{"compound": "C2H8CoMoN2O4", "space_group": "P21/c", "method": "r²SCAN+rVV10", "nearest neighbours (N–H) [Å]": 1.01, "nearest neighbours (H–C) [Å]": 1.09, "nearest neighbours (Mo–O) [Å]": 1.74, "nearest neighbours (Co–O) [Å]": 2.03}
{"compound": "Mg2Pd6H", "space_group": "Fm-3m", "method": "r2SCAN", "field gradient Vzz (Mg) [×10²¹ V/m²]": 0.00, "field gradient Vzz (Pd) [×10²¹ V/m²]": -5.52, "field gradient's asymmetry (Pd)": 0.00, "quadrupole coupling size (Pd) [MHz]": 88.1, "highest NQR line (Pd) [MHz]": 26.4, "field gradient Vzz (H) [×10²¹ V/m²]": 0.00}
{"compound": "C14 Laves phase HfCr2", "method": "r2SCAN", "mean Bader charge (Hf) [e]": 1.22, "mean Bader charge (Cr) [e]": -0.61}
{"compound": "Mg2AgN", "space_group": "Cmcm", "method": "r2SCAN", "interband ε2 (0.5 eV)": 3.8, "interband ε2 (0.75 eV)": 6.9, "interband ε2 (1 eV)": 15, "interband ε2 (1.25 eV)": 18, "interband ε2 (1.5 eV)": 13, "interband ε2 (2 eV)": 13}
{"compound": "RbNaCo2Cl8", "space_group": "P1", "method": "r²SCAN+U+rVV10", "nearest neighbours (Co–Cl) [Å]": 2.17, "nearest neighbours (Na–Cl) [Å]": 2.78, "nearest neighbours (Rb–Cl) [Å]": 3.46}
{"compound": "Sr2Pt4Zn3Ga", "space_group": "P-4m2", "method": "r2SCAN", "nearest neighbours (Pt–Zn) [Å]": 2.53, "nearest neighbours (Pt–Ga) [Å]": 2.54, "nearest neighbours (Sr–Zn) [Å]": 3.27}
{"compound": "SrLaMgNbO6", "space_group": "I-4", "method": "r²SCAN with spin–orbit coupling", "r2SCAN gap with the coupling [eV]": 4.03}
{"compound": "In2GeS4", "space_group": "Pnma", "method": "r2SCAN", "bulk modulus [GPa]": 45}
{"compound": "C6H6N4O4", "space_group": "Cc", "method": "HSE06", "theoretical band gap [eV]": 2.24}
{"compound": "Mg6CoMnO8", "space_group": "P4/mmm", "method": "r²SCAN+U", "nearest neighbours (Co–O) [Å]": 2.08, "nearest neighbours (Mg–O) [Å]": 2.10, "nearest neighbours (Mn–O) [Å]": 2.12}
{"compound": "YPa2O6", "space_group": "Immm", "method": "r2SCAN", "volume [Å³/atom]": 13.2}
{"compound": "K3MnO4", "space_group": "P213", "method": "r²SCAN+U", "field gradient Vzz (Mn) [×10²¹ V/m²]": 0.164, "field gradient's asymmetry (Mn)": 0.00, "quadrupole coupling size (Mn) [MHz]": 1.31, "highest NQR line (Mn) [MHz]": 0.392}
{"compound": "V6Mn5Ga", "space_group": "Immm", "method": "r2SCAN", "net moment [μB/atom]": 0.04}
{"compound": "Rh2CuSn4", "space_group": "R-3m", "method": "r2SCAN", "electrons per atom (filled shells, Rh 4d)": 8.5, "band centre from the Fermi level (filled shells, Rh 4d) [eV]": -2.59, "electrons per atom (filled shells, Cu 3d)": 9.7, "band centre from the Fermi level (filled shells, Cu 3d) [eV]": -3.22, "electrons per atom (filled shells, Sn 5s)": 1.4, "band centre from the Fermi level (filled shells, Sn 5s) [eV]": -7.51}
{"compound": "Sc6PtSb2", "space_group": "P-62m", "method": "r2SCAN", "unscreened plasma energy of free electrons [eV]": 2.18, "least unscreened plasma energy over polarisations [eV]": 1.49, "lowest plasmon [eV]": 14.49, "plasmonic quality −ε1/ε2 at 633 nm": 0.00, "sunlight absorbed by an opaque piece [%]": 51, "daylight through a 10 nm film [%]": 40}
{"compound": "RbEuSb", "space_group": "P4/nmm", "method": "HSE06", "theoretical least direct gap [eV]": 1.60}